The (110) facet of calcium squarate (CaC4O4) in I41/amd (7.3 Å thick film) was studied in TASK, where its calculated min. direct gap equals 4.316 eV.